Relaxed structures from a DFT study of these cases:
- an O vacancy with added N near the interface of amorphous SiO2 on amorphous InGaZnO4
- an O vacancy near the interface of amorphous SiO2 on amorphous InGaZnO4

They can include metastable forms and reference structures, such as a clean host or a free molecule. Learned potentials proposed many of the starting structures, and made any amorphous part.

A periodic cell (Ga20In20NO149Si35Zn20, charge +3), relaxed in r2SCAN:
245
Lattice="11 0 0 0 11 0 0 0 26.3236" pbc="T T T"
O 4.686 10.34 0.042
O 6.839 4.625 0.06
O 7.547 9.935 0.1
Si 9.215 10.116 0.063
O 1.435 7.597 0.291
O 6.695 1.928 0.358
O 9.663 0.557 0.497
O 4.612 3.757 0.537
Zn 8.793 2.194 0.619
Zn 0.407 5.826 0.602
Ga 6.256 0.195 0.661
O 2.175 2.483 0.74
O 1.984 10.387 0.678
In 5.266 5.821 0.883
O 9.472 6.174 1.052
O 9.877 9.064 1.19
O 6.288 7.696 1.294
Ga 0.758 9.032 1.426
In 8.329 7.64 1.817
Zn 3.047 3.795 1.972
In 1.937 0.95 2.158
O 9.033 3.21 2.237
O 1.026 4.765 2.211
O 6.241 10.787 2.44
O 4.331 5.269 2.695
Zn 5.16 9.165 2.686
O 2.439 7.657 2.803
Ga 10.703 3.565 2.858
N 1.209 7.552 2.854
O 0.859 10.145 3.064
O 3.625 10.528 3.121
O 6.026 2.689 3.157
O 0.458 1.938 3.272
O 3.184 2.307 3.4
Zn 7.888 2.373 3.518
O 8.265 8.513 3.687
Ga 5.634 4.359 3.762
In 5.029 1.018 3.926
O 7.056 5.522 3.912
Zn 3.874 6.683 4.016
Zn 7.482 10.26 3.973
Zn 0.777 5.801 4.129
O 5.196 8.007 4.221
O 8.627 0.76 4.337
Ga 2.283 9.983 4.264
O 10.403 4.43 4.527
In 10.708 0.613 4.695
O 2.459 5.993 5.04
Zn 6.798 7.212 5.01
In 9.76 8.295 5.122
Ga 2.696 2.191 5.215
O 6.03 10.648 5.18
O 1.907 0.502 5.361
O 4.814 4.511 5.425
In 8.445 4.819 5.382
O 2.81 8.842 5.546
O 7.354 3.025 5.564
O 10.93 9.795 5.739
O 4.401 1.84 5.88
O 8.539 6.848 5.882
O 0.187 6.927 5.957
Zn 4.976 9.181 6.003
O 1.925 3.506 6.245
O 10.248 1.76 6.398
Ga 3.258 4.888 6.418
In 8.091 1.214 6.493
Zn 10.957 3.564 6.457
Ga 1.95 7.432 6.45
Ga 5.704 3.391 6.701
O 6.219 7.862 6.966
O 8.389 10.189 6.977
O 9.505 4.683 7.258
In 2.06 10.397 7.303
O 3.149 6.391 7.457
Ga 10.095 6.484 7.517
O 6.219 1.686 7.628
O 6.648 4.814 7.598
O 4.226 10.078 7.599
Ga 4.546 0.893 7.675
Zn 10.22 9.684 7.697
O 4.05 3.822 7.903
Ga 7.585 8.758 7.854
O 1.513 8.501 7.987
O 2.765 1.251 8.067
O 9.298 8.012 8.203
Zn 5.64 6.559 8.389
Zn 10.431 1.577 8.505
O 8.553 2.148 8.482
Ga 2.438 2.971 8.522
O 0.4 10.91 8.534
Ga 7.979 3.973 8.628
O 0.479 6.014 8.688
O 0.591 3.197 8.76
In 2.301 6.992 9.386
Ga 6.76 1.456 9.495
O 4.357 7.663 9.518
O 6.945 9.263 9.507
O 4.984 0.712 9.701
Ga 10.806 4.626 9.698
O 6.641 3.293 9.916
Zn 4.862 4.105 9.902
O 8.969 4.954 9.865
In 4.812 9.61 9.851
Zn 0.925 9.765 10.194
O 3.154 3.017 10.275
O 6.276 6.114 10.377
O 3.499 5.554 10.554
O 2.846 10.145 10.801
O 7.634 0.716 10.904
O 10.271 10.478 10.867
O 1.353 8.025 11.022
In 8.36 9.676 11.013
In 3.164 1.145 11.109
Ga 7.932 5.87 11.188
O 0.544 5.011 11.332
Ga 4.78 6.742 11.331
O 9.754 2.596 11.406
Zn 2.372 4.294 11.542
O 8.927 7.357 11.634
Ga 10.563 0.999 11.921
In 7.723 2.647 11.894
O 1.276 1.676 12.001
O 4.807 8.55 12.023
O 5.658 2.524 12.323
In 0.142 6.96 12.355
O 7.591 4.673 12.549
Zn 10.529 3.918 12.634
In 2.725 8.968 12.792
O 7.596 9.516 12.923
O 4.573 5.768 13.063
O 3.586 1.141 13.159
O 9.9 0.108 13.447
O 2.198 6.915 13.353
O 2.458 4.225 13.465
Si 5.111 1.579 13.566
O 10.199 5.577 13.639
Zn 8.5 7.888 13.581
Ga 5.764 9.234 13.567
O 5.93 0.175 13.66
O 10.391 8.441 13.666
O 1.347 10.2 13.723
Zn 7.893 0.215 13.947
In 5.972 4.284 13.922
Si 3.123 5.677 13.9
In 1.889 2.127 14.049
O 8.2 2.149 14.032
O 10.83 2.736 14.124
Si 10.822 9.927 14.15
O 6.596 7.744 14.383
O 4.07 9.244 14.518
O 5.146 2.595 14.792
Si 9.454 2.61 14.993
Si 9.746 5.525 15.201
O 8.635 6.717 15.412
O 9.082 4.093 15.535
O 3.429 5.709 15.48
O 6.368 5.327 15.576
Si 6.976 6.776 15.645
O 10.367 10.058 15.714
O 2.076 2.118 16.018
O 0.035 5.762 16.12
Si 4.029 9.748 16.092
O 9.731 1.597 16.212
O 5.375 10.628 16.249
O 7.887 10.833 16.389
O 2.726 10.606 16.476
Si 9.501 0.055 16.649
Si 3.58 5.166 17.016
O 6.616 7.485 17.042
O 4.382 3.787 17.052
O 4.18 8.528 17.123
Si 6.501 0.229 17.218
Si 2.446 1.073 17.163
O 6.303 1.824 17.368
O 2.076 4.997 17.613
Si 0.566 5.57 17.627
Si 4.961 2.576 17.924
Si 5.229 7.561 17.887
O 3.78 1.47 18.018
O 4.437 6.163 17.969
O 1.233 0.98 18.229
O 9.877 10.82 18.187
O 0.564 7.05 18.289
O 10.562 4.607 18.467
O 6.469 10.562 18.693
Si 10.874 0.775 19.054
O 10.015 2.133 19.287
O 5.714 8.125 19.338
O 5.391 3.152 19.388
O 2.597 8.155 19.62
Si 10.318 3.644 19.742
Si 1.151 7.427 19.731
Si 5.861 9.659 19.886
O 3.138 4.067 20.35
O 4.343 10.024 20.344
O 0.225 0.092 20.468
O 0.157 8.441 20.508
O 0.658 3.537 20.629
Si 4.715 3.917 20.618
O 1.341 6.07 20.588
O 9.143 4.236 20.731
O 5.265 5.432 20.85
Si 3.319 8.893 20.873
Si 1.784 4.59 21.025
O 6.737 9.846 21.234
Si 0.588 9.782 21.319
O 2.16 9.655 21.71
O 4.031 7.723 21.776
O 4.958 3.086 21.992
Si 4.993 6.459 22.062
Si 8.824 4.04 22.299
O 7.551 3.086 22.511
O 6.45 7.007 22.484
O 1.944 4.627 22.632
O 10.794 9.863 22.713
Si 6.709 10.428 22.757
O 6.065 0.908 22.872
O 8.88 8.054 22.93
Si 6.106 2.507 22.954
O 10.155 3.499 23.045
O 8.492 5.439 23.161
O 8.275 10.612 23.182
O 4.367 5.589 23.322
Si 7.806 6.926 23.298
Si 9.42 9.511 23.421
Si 2.912 5.05 23.821
O 5.947 9.453 23.787
O 5.788 2.999 24.484
Si 10.53 3.481 24.615
O 2.28 6.359 24.576
O 2.935 3.74 24.808
O 0.689 2.395 24.893
O 7.494 7.005 24.927
O 2.841 9.119 24.935
O 9.745 9.474 25.012
O 2.94 0.952 25.1
O 10.847 4.974 25.247
Si 2.221 2.409 25.425
O 9.091 3.213 25.364
Si 2.674 7.594 25.518
In 6.003 8.503 25.542
In 8.672 5.312 25.649
Si 3.121 10.485 25.785
Si 5.938 3.264 26.059
O 4.198 7.273 26.095

A periodic cell (Ga20In20NO149Si35Zn20, charge +1), relaxed in r2SCAN:
245
Lattice="11 0 0 0 11 0 0 0 26.3236" pbc="T T T"
O 6.842 4.6 0.037
O 4.684 10.334 0.004
O 7.542 9.959 0.106
Si 9.217 10.114 0.059
O 9.669 0.568 0.443
O 6.683 1.92 0.356
O 1.519 7.557 0.435
O 4.607 3.759 0.535
Zn 8.769 2.18 0.616
Ga 6.219 0.183 0.66
O 2.194 2.441 0.745
Zn 0.43 5.873 0.702
O 2.002 10.348 0.745
In 5.289 5.81 0.89
O 9.498 6.132 1.128
O 6.427 7.56 1.161
O 9.871 9.064 1.163
Ga 0.762 8.935 1.634
In 8.372 7.654 1.831
Zn 3.012 3.811 1.974
In 1.91 0.955 2.197
O 9.031 3.209 2.224
O 1.071 4.667 2.175
O 6.207 10.906 2.451
O 4.269 5.347 2.675
Ga 10.687 3.579 2.869
O 0.722 10.345 3.049
N 0.58 7.576 3.078
Zn 5.098 9.436 3.104
O 5.995 2.832 3.195
O 2.046 8.121 3.234
O 3.523 10.64 3.216
O 0.496 2.031 3.373
O 3.172 2.377 3.425
Zn 7.844 2.489 3.532
O 8.222 8.562 3.675
Ga 5.59 4.521 3.782
Zn 3.594 6.888 3.768
In 4.988 1.153 3.937
O 7.062 5.621 3.902
Zn 0.857 5.796 3.931
Zn 7.521 10.323 3.981
O 5.11 7.946 4.239
Ga 2.152 9.833 4.21
O 8.567 0.867 4.37
O 10.404 4.51 4.514
In 10.677 0.623 4.672
In 10.126 8.115 4.683
Zn 6.893 7.375 4.935
O 2.445 6.01 5.007
O 5.887 10.545 5.019
Ga 2.613 2.166 5.209
O 1.833 0.491 5.372
In 8.46 4.961 5.38
O 4.827 4.542 5.457
O 7.371 3.163 5.596
O 2.778 8.968 5.725
O 10.764 9.787 5.673
O 8.693 6.987 5.788
O 4.335 1.835 5.898
Zn 4.907 9.148 6.041
O 0.264 6.983 6.13
O 1.934 3.512 6.301
Ga 3.244 4.934 6.35
O 10.264 1.863 6.365
Zn 10.947 3.687 6.386
In 8.138 1.377 6.502
Ga 1.97 7.486 6.538
Ga 5.719 3.489 6.739
O 6.255 7.896 6.931
O 8.251 10.421 7.169
O 9.498 4.79 7.291
In 2.065 10.45 7.284
O 3.121 6.376 7.478
Ga 10.074 6.634 7.524
Zn 10.111 9.777 7.526
O 6.22 1.779 7.608
O 4.289 10.125 7.644
Ga 4.559 0.947 7.666
O 6.654 4.908 7.656
Ga 7.558 8.85 7.835
O 4.077 3.86 7.905
O 2.78 1.26 8.157
O 1.618 8.587 8.169
O 9.249 8.129 8.26
Zn 10.472 1.648 8.437
Zn 5.705 6.599 8.395
O 0.344 10.942 8.438
O 8.582 2.237 8.493
Ga 2.446 3.018 8.464
Ga 8.016 4.051 8.628
O 0.61 3.262 8.764
O 0.424 6.147 8.788
In 2.338 6.968 9.426
Ga 6.808 1.486 9.464
O 4.402 7.645 9.514
O 6.905 9.211 9.531
O 5.039 0.748 9.702
Ga 10.826 4.684 9.692
In 4.803 9.626 9.794
O 6.665 3.321 9.921
Zn 4.873 4.106 9.865
O 8.992 4.933 9.938
Zn 0.944 9.654 9.999
O 3.159 3.039 10.25
O 6.33 6.14 10.424
O 3.54 5.555 10.584
O 2.866 10.138 10.75
O 10.342 10.382 10.844
O 7.704 0.721 10.864
In 8.404 9.643 10.912
In 3.171 1.14 11.014
O 1.413 8.02 11.086
Ga 7.969 5.875 11.229
O 0.583 4.994 11.345
Ga 4.821 6.748 11.335
O 9.805 2.555 11.411
Zn 2.408 4.278 11.544
O 8.995 7.341 11.654
Ga 10.605 0.932 11.843
In 7.776 2.679 11.841
O 1.302 1.64 11.977
O 4.8 8.534 12.034
O 5.731 2.525 12.336
In 0.173 6.933 12.363
Zn 10.605 3.865 12.628
O 7.631 4.67 12.584
In 2.722 8.96 12.741
O 7.601 9.495 12.824
O 3.629 1.133 13.081
O 4.601 5.755 13.082
O 9.942 0.083 13.405
O 2.217 6.893 13.384
Si 5.14 1.562 13.539
O 2.492 4.195 13.47
Ga 5.778 9.226 13.538
O 10.241 5.531 13.639
Zn 8.535 7.92 13.561
O 5.959 0.156 13.652
Zn 7.934 0.22 13.738
O 10.431 8.421 13.69
O 1.386 10.198 13.753
In 5.989 4.253 13.909
Si 3.146 5.655 13.903
In 1.924 2.062 14.009
O 8.236 2.125 14.001
O 10.874 2.71 14.149
Si 10.853 9.917 14.144
O 6.659 7.783 14.4
O 4.089 9.238 14.506
O 5.143 2.563 14.781
Si 9.477 2.576 14.978
Si 9.767 5.484 15.188
O 8.668 6.684 15.409
O 9.091 4.057 15.524
O 6.374 5.332 15.548
O 3.439 5.687 15.49
Si 7.014 6.766 15.632
O 10.371 10.055 15.699
O 2.121 2.062 15.984
O 0.05 5.707 16.125
Si 4.055 9.72 16.078
O 9.722 1.573 16.215
O 5.382 10.624 16.258
O 2.745 10.554 16.499
O 7.896 10.787 16.459
Si 9.502 0.03 16.65
O 4.399 3.764 17.049
Si 3.6 5.145 17.016
O 6.657 7.447 17.049
Si 2.475 1.037 17.147
O 4.22 8.489 17.098
Si 6.509 0.211 17.233
O 6.32 1.811 17.382
O 2.1 4.975 17.628
Si 0.581 5.528 17.629
Si 4.973 2.557 17.927
Si 5.262 7.529 17.878
O 3.797 1.446 18.014
O 4.464 6.136 17.971
O 1.262 0.97 18.216
O 9.925 10.779 18.177
O 0.555 7.012 18.285
O 10.59 4.558 18.476
O 6.441 10.558 18.715
Si 10.912 0.738 19.042
O 10.045 2.088 19.282
O 5.728 8.102 19.331
O 5.378 3.14 19.393
O 2.588 8.106 19.619
Si 1.135 7.392 19.73
Si 10.341 3.595 19.751
Si 5.848 9.633 19.892
O 4.322 9.978 20.337
O 3.139 4.071 20.39
O 0.272 0.061 20.455
O 0.146 8.418 20.495
O 0.674 3.498 20.649
Si 4.718 3.897 20.638
O 1.305 6.038 20.59
O 9.148 4.163 20.718
O 5.287 5.403 20.873
Si 3.313 8.839 20.875
Si 1.775 4.575 21.061
O 6.715 9.818 21.239
Si 0.591 9.748 21.32
O 2.158 9.597 21.718
O 4.03 7.677 21.77
O 4.963 3.046 21.992
Si 4.997 6.423 22.092
Si 8.83 4.008 22.296
O 7.554 3.053 22.516
O 6.44 6.985 22.513
O 1.915 4.65 22.664
O 10.793 9.848 22.703
Si 6.714 10.402 22.765
O 6.056 0.877 22.875
O 8.871 8.056 22.873
Si 6.109 2.477 22.968
O 10.16 3.487 23.058
O 8.511 5.433 23.065
O 8.289 10.62 23.128
O 4.344 5.555 23.333
Si 7.834 6.901 23.277
Si 9.409 9.501 23.403
O 6 9.411 23.802
Si 2.891 5.035 23.868
O 5.773 2.972 24.483
Si 10.521 3.494 24.64
O 2.281 6.334 24.647
O 2.925 3.693 24.801
O 0.669 2.394 24.911
O 7.572 6.973 24.899
O 2.807 9.085 24.973
O 9.702 9.46 24.989
O 2.888 0.902 25.095
O 10.844 4.978 25.284
Si 2.203 2.366 25.439
O 9.074 3.221 25.366
Si 2.688 7.574 25.597
In 6.05 8.477 25.575
In 8.692 5.318 25.729
Si 3.091 10.452 25.833
Si 5.93 3.253 26.062
O 4.234 7.257 26.087

A periodic cell (Ga20In20NO149Si35Zn20, charge +5), relaxed in r2SCAN:
245
Lattice="11 0 0 0 11 0 0 0 26.3236" pbc="T T T"
O 7.024 4.643 0.041
O 4.802 10.38 0.038
O 7.694 10.032 0.129
Si 9.359 10.148 0.112
O 6.825 1.922 0.283
O 4.806 3.775 0.412
O 1.7 7.583 0.447
Zn 8.893 2.156 0.544
O 2.044 10.461 0.547
O 9.911 0.565 0.603
O 2.304 2.543 0.622
Ga 6.346 0.218 0.689
Zn 0.5 5.72 0.767
In 5.478 5.836 0.874
O 9.561 6.166 1.091
O 9.998 9.049 1.196
Ga 0.913 9.052 1.321
O 6.503 7.704 1.423
In 1.523 1.067 1.861
Zn 3.669 3.313 1.872
In 8.587 7.618 2.076
O 8.824 3.09 2.239
O 0.769 4.649 2.404
O 6.353 10.739 2.459
Zn 5.338 8.916 2.636
O 4.49 5.182 2.654
Ga 10.426 3.479 2.943
O 1.016 7.578 2.872
O 0.971 10.191 2.865
O 5.896 2.574 3.08
O 3.846 10.12 3.099
O 3.14 1.984 3.216
O 0.315 1.891 3.298
N 10.885 7.503 3.382
Zn 7.785 2.088 3.48
In 4.985 0.793 3.844
Ga 5.732 4.249 3.776
Zn 3.986 6.486 3.994
O 8.174 8.27 4.037
Zn 7.466 10.058 3.98
O 7.111 5.404 4.142
Ga 2.339 9.883 4.077
O 8.659 0.518 4.296
Zn 0.99 5.029 4.317
O 5.221 7.847 4.324
O 10.814 6.82 4.432
In 10.717 0.399 4.644
O 10.254 4.076 4.742
Ga 2.632 2.074 5.027
O 2.482 5.983 5.082
O 1.911 0.381 5.199
Zn 6.831 7.08 5.163
O 6.099 10.614 5.249
O 7.306 2.658 5.431
O 4.742 4.3 5.362
O 2.894 8.844 5.493
O 0.17 9.535 5.522
In 8.355 4.557 5.596
In 9.532 8.399 5.72
O 4.309 1.693 5.789
O 1.807 3.515 5.844
Zn 5.002 9.158 5.994
O 8.828 6.556 6.346
In 8.001 0.856 6.438
Ga 3.274 4.657 6.45
Ga 2.355 7.337 6.352
O 10.22 1.326 6.505
Ga 5.691 3.028 6.496
Zn 10.872 3.146 6.551
O 8.389 9.799 6.864
O 6.237 7.769 7.059
In 1.776 10.182 7.068
O 9.39 4.165 7.407
O 6.669 4.4 7.356
O 3.428 6.252 7.466
Ga 4.336 0.721 7.609
O 6.055 1.426 7.598
O 4.075 9.896 7.629
O 1.314 8.016 7.669
O 2.537 1.061 7.892
O 3.784 3.586 7.906
Ga 9.547 6.013 8.045
Ga 7.537 8.684 8.06
Zn 5.215 6.744 8.384
O 8.378 1.741 8.507
Zn 10.27 1.03 8.594
Ga 7.87 3.631 8.555
O 0.385 10.397 8.585
Ga 2.275 2.673 8.657
O 0.287 5.627 8.667
O 9.057 7.741 8.673
O 0.43 2.813 8.843
Zn 10.727 8.592 8.825
In 2.061 6.725 9.333
Ga 6.614 1.29 9.468
O 6.866 9.519 9.552
O 4.794 0.675 9.715
O 8.78 4.998 9.675
O 3.977 7.743 9.659
Zn 4.711 4.029 9.752
O 6.507 3.191 9.854
Ga 10.622 4.201 9.862
In 4.661 9.619 9.947
O 6.084 6.236 10.223
O 3.068 2.943 10.307
O 3.38 5.482 10.514
O 0.803 8.076 10.501
Zn 0.986 10.136 10.505
O 10.21 10.941 10.749
O 7.476 0.817 11.023
Ga 7.753 5.965 11.019
In 8.339 9.912 11.094
O 2.791 10.225 11.137
O 9.681 2.913 11.295
O 0.456 5.067 11.304
Ga 4.607 6.783 11.302
In 3.384 1.238 11.389
Zn 2.242 4.217 11.556
O 8.794 7.376 11.593
In 7.493 2.726 11.859
Ga 10.544 1.347 11.989
O 1.315 1.873 12.062
O 4.811 8.62 12.067
O 5.338 2.319 12.168
In 0.038 7.085 12.198
O 7.378 4.756 12.403
Zn 10.377 4.178 12.704
O 4.493 5.867 13.016
O 7.63 9.619 12.992
In 2.801 9.167 13.072
O 2.157 7.08 13.176
O 9.851 0.267 13.37
O 3.505 1.136 13.502
O 2.347 4.377 13.48
Zn 8.48 7.908 13.53
O 10.345 8.613 13.479
Si 5.069 1.624 13.643
Ga 5.806 9.292 13.593
O 10.118 5.819 13.653
O 5.917 0.236 13.75
Si 3.035 5.825 13.847
O 1.283 10.352 13.754
O 8.141 2.293 13.955
O 10.724 2.831 14.008
In 5.951 4.559 13.992
Zn 7.863 0.329 14.061
In 1.811 2.284 14.144
Si 10.743 10.067 14.086
O 6.607 7.751 14.324
O 5.32 2.775 14.707
O 4.144 9.298 14.655
Si 9.377 2.748 14.945
Si 9.745 5.699 15.246
O 3.405 5.91 15.413
O 9.069 4.246 15.478
O 8.661 6.898 15.509
O 10.258 10.152 15.637
O 6.423 5.475 15.681
Si 7.002 6.943 15.696
O 9.708 1.72 16.131
O 1.977 2.326 16.103
O 0.072 5.876 16.109
Si 4.036 9.92 16.198
O 5.374 10.797 16.319
O 2.731 10.818 16.448
O 7.872 10.986 16.373
Si 9.491 0.186 16.624
O 4.413 3.946 16.92
Si 3.61 5.33 16.954
O 6.571 7.762 16.995
Si 2.443 1.259 17.203
Si 6.519 0.39 17.265
O 6.33 1.989 17.345
O 4.13 8.742 17.271
O 2.129 5.128 17.571
Si 0.623 5.706 17.626
Si 4.993 2.777 17.869
O 4.484 6.315 17.897
Si 5.226 7.74 17.921
O 3.803 1.68 17.993
O 9.915 10.971 18.141
O 1.28 1.091 18.3
O 0.651 7.189 18.269
O 10.627 4.731 18.449
O 6.537 10.716 18.73
Si 10.888 0.902 19.074
O 10.047 2.273 19.279
O 5.447 3.404 19.289
O 5.784 8.25 19.356
Si 10.404 3.775 19.738
Si 1.227 7.544 19.73
O 2.687 8.249 19.652
Si 5.943 9.782 19.918
O 3.228 4.206 20.382
O 4.425 10.155 20.36
O 0.19 0.198 20.484
O 0.232 8.56 20.496
O 0.76 3.63 20.596
Si 4.816 4.097 20.584
O 1.38 6.167 20.554
O 9.272 4.412 20.74
O 5.342 5.62 20.806
Si 3.395 9.028 20.893
Si 1.854 4.708 21.029
Si 0.643 9.9 21.317
O 6.84 9.913 21.253
O 2.224 9.818 21.682
O 4.122 7.88 21.813
O 5.147 3.22 21.906
Si 5.082 6.604 22.056
Si 8.962 4.149 22.297
O 7.737 3.128 22.443
O 6.546 7.114 22.505
O 1.995 4.79 22.638
O 10.893 9.946 22.733
O 6.173 0.997 22.804
Si 6.817 10.514 22.77
Si 6.272 2.592 22.861
O 10.3 3.636 23.048
O 8.983 8.133 22.972
O 8.578 5.513 23.199
O 8.38 10.697 23.21
O 4.462 5.683 23.277
Si 7.9 7.01 23.318
Si 9.525 9.595 23.448
Si 3.036 5.105 23.8
O 6.058 9.567 23.829
O 5.994 3.095 24.394
Si 10.678 3.535 24.611
O 3.119 3.72 24.671
O 2.459 6.334 24.71
O 0.827 2.418 24.814
O 3.095 0.966 25.006
O 7.594 7.068 24.952
O 3.005 9.095 24.955
O 9.878 9.566 25.036
Si 2.374 2.425 25.299
O 0.006 4.997 25.318
O 9.244 3.242 25.362
In 8.833 5.387 25.631
Si 2.876 7.594 25.598
In 6.183 8.577 25.565
Si 3.258 10.515 25.73
Si 6.151 3.287 25.963
O 4.423 7.321 26.152

A periodic cell (Ga20In20NO149Si35Zn20, charge +4, net moment 1 μB), relaxed in r2SCAN:
245
Lattice="11 0 0 0 11 0 0 0 26.3236" pbc="T T T"
O 6.981 4.582 0.146
O 6.684 1.89 0.349
Zn 8.821 2.11 0.322
Ga 6.207 0.135 0.535
O 4.685 3.837 0.467
Zn 0.752 5.659 0.452
O 2.451 2.3 0.595
O 1.654 7.543 0.597
O 1.939 10.349 0.609
In 5.457 5.82 0.994
O 9.837 6.275 0.986
O 6.609 7.549 1.014
O 9.909 9.426 1.092
Ga 0.725 8.989 1.419
Zn 3.101 3.766 1.84
O 1.185 4.463 1.914
In 7.967 8.768 1.922
O 9.117 3.057 1.964
In 2.031 0.902 2.058
N 9.521 6.946 2.077
O 6.511 10.519 2.24
Ga 10.786 3.46 2.614
O 4.407 5.209 2.709
O 10.696 7.394 2.67
O 0.42 1.749 3.059
Zn 5.193 9.468 3.144
O 0.92 9.892 3.061
O 3.593 10.685 3.104
Zn 7.94 2.21 3.167
O 6.091 2.686 3.208
O 3.137 2.361 3.426
Ga 5.692 4.361 3.84
Zn 3.91 6.65 3.936
In 4.946 1.191 3.996
O 7.118 5.473 3.952
O 8.172 8.713 3.958
O 5.277 7.867 4.101
O 10.329 4.325 4.212
Ga 2.296 10.005 4.266
O 8.515 0.851 4.374
In 10.622 0.562 4.558
In 10.07 8.027 4.628
Zn 0.85 5.168 4.822
Zn 6.961 7.237 4.907
Zn 7.556 10.258 4.903
O 2.515 6.03 4.968
O 5.669 10.504 4.963
Ga 2.55 2.223 5.214
In 8.594 4.764 5.286
O 2.927 8.734 5.348
O 1.837 0.473 5.394
O 4.854 4.524 5.496
O 10.735 9.725 5.59
O 7.32 3.17 5.787
O 8.751 6.819 5.768
O 4.272 1.872 5.919
O 0.311 6.857 5.969
O 1.812 3.667 6.075
Zn 4.807 9.102 6.058
O 10.311 1.7 6.24
Ga 3.262 4.884 6.401
Ga 2.024 7.499 6.4
In 8.242 1.485 6.625
Ga 5.746 3.519 6.841
O 6.202 7.913 6.86
O 8.088 10.362 6.897
Zn 10.727 3.152 7.311
O 9.469 4.784 7.319
O 3.229 6.437 7.422
Ga 10.004 6.633 7.391
Zn 10.04 9.813 7.42
In 1.851 10.608 7.432
Ga 4.468 0.962 7.609
O 4.102 10.156 7.596
O 6.167 1.772 7.739
Ga 7.485 8.824 7.847
O 4.016 3.902 7.949
O 6.511 4.944 7.86
O 1.61 8.606 7.887
Zn 5.359 6.619 8.145
O 9.202 8.161 8.138
O 2.696 1.383 8.152
O 8.888 2.451 8.421
O 0.106 10.886 8.626
Ga 2.525 3.094 8.748
Ga 8.014 4.114 8.679
O 0.356 6.299 8.716
O 0.742 3.47 8.923
In 2.239 7.114 9.364
O 4.34 7.681 9.487
O 6.851 9.222 9.525
O 4.835 0.699 9.717
Zn 9.748 1.173 9.668
Ga 6.47 1.517 9.656
Ga 10.814 4.889 9.717
In 4.715 9.626 9.79
Zn 5.014 4.348 9.906
O 6.734 3.318 9.996
O 8.973 4.999 10.01
Zn 0.802 9.803 10.233
O 7.89 0.709 10.44
O 3.348 3.097 10.434
O 3.378 5.694 10.572
O 6.176 6.028 10.558
O 2.763 10.169 10.796
In 8.328 9.624 10.985
In 3.171 1.158 11.133
O 1.277 8.084 11.059
O 10.248 10.632 11.06
Ga 7.877 5.895 11.272
O 0.551 5.068 11.385
Ga 4.705 6.812 11.352
O 9.799 2.441 11.457
Zn 2.396 4.369 11.577
O 8.87 7.408 11.663
In 7.783 2.627 11.933
O 5.843 1.901 12.04
O 4.762 8.597 12.042
O 1.355 1.748 12.095
Ga 10.684 1.008 12.349
In 0.168 6.965 12.434
Zn 10.595 3.9 12.624
O 7.575 4.627 12.605
In 2.714 9.031 12.809
O 7.533 9.583 12.877
O 4.547 5.819 13.089
O 3.641 1.011 13.169
O 2.187 6.969 13.413
Si 5.194 1.452 13.465
O 2.425 4.291 13.513
O 10.166 5.541 13.634
Zn 8.487 7.966 13.582
Ga 5.753 9.208 13.614
O 9.847 0.006 13.672
O 10.377 8.377 13.789
O 1.293 10.194 13.757
O 5.933 0.107 13.986
O 8.22 2.116 14.05
O 10.834 2.588 14.045
In 6.004 4.471 13.99
Si 3.115 5.734 13.953
In 2.064 2.209 14.092
Zn 7.877 0.163 14.157
Si 10.826 9.842 14.316
O 5.138 2.717 14.441
O 6.691 7.749 14.423
O 4.072 9.178 14.56
Si 9.489 2.554 15.004
Si 9.801 5.503 15.224
O 3.497 5.729 15.511
O 8.706 6.687 15.519
O 9.184 4.044 15.551
O 6.419 5.373 15.694
Si 7.066 6.813 15.735
O 10.434 9.958 15.889
O 2.094 2.099 16.048
O 0.153 5.729 16.057
Si 4.03 9.659 16.143
O 9.774 1.533 16.212
O 5.393 10.475 16.409
O 7.913 10.804 16.407
O 2.751 10.57 16.47
Si 9.53 0.013 16.727
O 4.428 3.731 16.975
Si 3.663 5.14 17.033
O 6.649 7.565 17.084
O 4.122 8.396 17.129
Si 2.465 1.024 17.174
Si 6.528 0.178 17.277
O 6.286 1.778 17.332
O 2.159 4.979 17.621
Si 0.66 5.585 17.587
Si 4.966 2.549 17.926
Si 5.247 7.54 17.926
O 3.782 1.447 18.033
O 4.558 6.085 18.003
O 1.238 0.887 18.203
O 0.67 7.081 18.203
O 9.839 10.831 18.279
O 10.621 4.654 18.409
O 6.576 10.584 18.774
Si 10.899 0.786 19.074
O 10.104 2.18 19.211
O 5.367 3.16 19.373
O 5.719 8.145 19.358
O 2.662 8.218 19.566
Si 10.376 3.687 19.681
Si 1.22 7.481 19.657
Si 5.908 9.668 19.928
O 0.21 8.51 20.389
O 4.392 10.066 20.357
O 0.26 0.167 20.506
O 3.156 4.061 20.473
O 1.41 6.134 20.528
O 0.684 3.624 20.614
O 9.148 4.212 20.617
Si 4.742 3.903 20.652
O 5.285 5.422 20.863
Si 3.356 8.928 20.853
Si 1.797 4.67 21.065
Si 0.626 9.808 21.278
O 6.772 9.824 21.279
O 4.029 7.733 21.741
O 2.191 9.681 21.683
O 5.053 3.055 21.995
Si 4.982 6.472 22.05
Si 8.867 3.967 22.184
O 7.658 2.937 22.403
O 6.431 7.036 22.456
O 1.886 4.806 22.681
O 8.925 7.945 22.667
O 10.805 9.821 22.651
Si 6.718 10.379 22.809
Si 6.21 2.475 22.949
O 10.231 3.503 22.932
O 6.122 0.874 22.959
O 8.462 5.355 22.963
Si 7.856 6.84 23.123
O 4.335 5.646 23.33
Si 9.447 9.342 23.303
O 8.286 10.457 23.259
O 5.873 9.429 23.794
Si 2.938 5.012 23.868
O 5.96 3.069 24.455
Si 10.542 3.554 24.513
O 3.048 3.575 24.636
O 7.627 6.947 24.758
O 2.795 0.794 24.864
O 0.705 2.514 24.915
O 2.345 6.156 24.919
O 9.779 9.122 24.887
O 2.828 8.972 24.964
O 10.811 5.068 25.149
O 9.073 3.327 25.209
Si 2.266 2.299 25.293
In 6.101 8.356 25.443
In 8.709 5.385 25.647
Si 2.793 7.515 25.696
Si 3.071 10.421 25.699
O 9.723 0.641 25.993
Si 6.021 3.286 26.045
Si 9.302 10.142 26.036
O 4.333 7.234 26.165
O 7.627 9.945 26.256
O 4.618 10.397 26.289
